Calculated properties

According to binary-encounter-Bethe (BEB) theory on Hartree-Fock orbitals with an ωB97M-V threshold, gaseous GeCl3(NCO) (name: trichloro(isocyanato)germane) (remark: not checked against measurements) has a total ionisation cross section σ_ion for 12 eV electrons of 0.0309 Å², a total ionisation cross section σ_ion for 15 eV electrons of 0.950 Å², a total ionisation cross section σ_ion for 20 eV electrons of 4.11 Å², a total ionisation cross section σ_ion for 30 eV electrons of 9.08 Å², a total ionisation cross section σ_ion for 50 eV electrons of 13.5 Å² and a total ionisation cross section σ_ion for 70 eV electrons of 14.7 Å².